Simulation summary

## atomic nitrogen on an amorphous Ta2O5 surface with 4.7 OH groups per nm², adsorbate density 0.79 nm^-2
r2SCAN+rVV10 results
remark: one small patch, and a learned potential made the glass; the surface is metastable, as it has a lower form; a bond of the surface opens
shortest N-Ta bond length between adsorbate and surface: 2.00 Å
shortest N-O bond length between adsorbate and surface: 1.32 Å